First-principles data

Compound & Symmetry & Case & Functional & Surface energy per unit area [J/m2] \\
\hline
Y₃GaN₂ & P6₃/mmc & (101̄1) slab & DFT-r2SCAN & 1.26 \\
Ti3Mo4C7 & R3m & (10-11) surface & DFT-r2SCAN & 3.05 \\
Ta₆WMnFe₈Sb₈ & F4̄3m & (100) slab & DFT-r2SCAN & 2.10 \\
Ni3BeSi4 & R-3m & (11-20) surface, no spin & DFT-r2SCAN & 1.56 \\